crystal, space group, theory, remark, excess enthalpy over a mechanical mixture of F-43m InN and F-43m InBi [meV/atom]
In4Bi3N (indium bismuth nitride), P-43m, vdW-DF-cx, doubtful: the cell and its end members may not have kept one structure, 184.2